First-principles data

Crystal & Case & Method & Length of the shortest O-H···O H-bond, measured from the surface H atom to the acceptor [angstrom] & Maximum adsorption-induced C–O bond length change [angstrom] & Maximum adsorption-induced Ni–O bond length change [angstrom] & Maximum adsorption-induced Ni–N bond length change [angstrom] \\
\hline
bis(1-dimethylamino-2-propoxo)nickel adsorbed on α-cristobalite SiO2(101) with 4.9 single silanols per nm² & non-dissociative adsorption, θ = 0.61 nm⁻² & r2SCAN+rVV10 & 1.54 & 0.023 & 0.020 & 0.015 \\